According to PBE0-D3(BJ)//ωB97X-D3(BJ), the gas-phase EI fragmentation PH$_{2}$(NCO) + e⁻ → [PH(NCO)]⁺ + H + 2e⁻ (remark: not checked against measurements) has a thermochemical threshold energy at 0 K of 11.77 eV.